Task: estimate the DFT-LDA result for BaSrHf3S8 (Cm) (remark: doubtful).
Answer: directionally averaged hole effective mass (harmonic mean) 1.522 m_e